formula; space group; theory; cell volume per atom [Å³/atom]
hafnium tantalum nitride HfTa2N; P4/nmm; r2SCAN; 15